{"compound": "Ca2ZnSb2", "space_group": "#72", "method": "r2SCAN+rVV10", "u_rms(Ca) along a at 298 K [Å]": 0.120, "Ca rms displacement from equilibrium along b, ⟨u_b²⟩^(1/2), at 298 K [Å]": 0.116, "298 K rms displacement ⟨u_c²⟩^(1/2) of calcium atoms [Å]": 0.117, "u_rms(Zn) along a at 298 K [Å]": 0.109, "Zn rms displacement from equilibrium along b, ⟨u_b²⟩^(1/2), at 298 K [Å]": 0.112, "298 K rms displacement ⟨u_c²⟩^(1/2) of zinc atoms [Å]": 0.116}
{"compound": "Mg5(BO3)3F", "space_group": "#62", "method": "r²SCAN", "u_rms(O) along a at 298 K [Å]": 0.075, "O rms displacement from equilibrium along b, ⟨u_b²⟩^(1/2), at 298 K [Å]": 0.072, "298 K rms displacement ⟨u_c²⟩^(1/2) of oxygen atoms [Å]": 0.065, "u_rms(F) along a at 298 K [Å]": 0.082, "F rms displacement from equilibrium along b, ⟨u_b²⟩^(1/2), at 298 K [Å]": 0.076, "298 K rms displacement ⟨u_c²⟩^(1/2) of fluorine atoms [Å]": 0.089}
{"compound": "BaSb2O6", "space_group": "P-31m", "method": "r²SCAN", "298 K rms displacement ⟨u_c²⟩^(1/2) of barium atoms [Å]": 0.079, "r.m.s. amplitude of thermal vibration of Ba transverse to the c-axis at T = 298 K [Å]": 0.102, "298 K rms displacement ⟨u_c²⟩^(1/2) of antimony atoms [Å]": 0.081, "r.m.s. amplitude of thermal vibration of Sb transverse to the c-axis at T = 298 K [Å]": 0.062, "298 K rms displacement ⟨u_c²⟩^(1/2) of oxygen atoms [Å]": 0.097, "r.m.s. amplitude of thermal vibration of O transverse to the c-axis at T = 298 K [Å]": 0.089}
{"compound": "CoCrSbO6", "space_group": "P42nm", "method": "r2SCAN+U", "298 K rms displacement ⟨u_c²⟩^(1/2) of cobalt atoms [Å]": 0.046, "r.m.s. amplitude of thermal vibration of Co transverse to the c-axis at T = 298 K [Å]": 0.051, "298 K rms displacement ⟨u_c²⟩^(1/2) of chromium atoms [Å]": 0.048, "r.m.s. amplitude of thermal vibration of Cr transverse to the c-axis at T = 298 K [Å]": 0.055, "298 K rms displacement ⟨u_c²⟩^(1/2) of antimony atoms [Å]": 0.046, "r.m.s. amplitude of thermal vibration of Sb transverse to the c-axis at T = 298 K [Å]": 0.052}